Computed values

Crystal	System	Theory	Remark	Hf 4f7/2 core ionization energy (relative to the vacuum level of the surface with no adsorbate, calibrated using one experimental peak) [eV]
a-HfO₂ with F coverage of 6.7 nm⁻²	surface Hf atom (bonded to 3 O and 3 F, and to Cl of the adsorbate; 2.7 Å below the adsorbate-free surface's top heavy atom) beside reacted Si2Cl6 (split into Cl5FSi2 (with F from the slab, on Hf) and Cl (on Hf)), at a coverage of 0.84/nm²	PBEsol ΔSCF on r2SCAN+rVV10 geometries	its lab check passed, but had no case like this; one small patch, and a learned potential made the glass; the surface is metastable, as it has a lower form; its calibration, in a metal, may not carry over; other products may be lower; less sure for a transition metal in a compound	22.34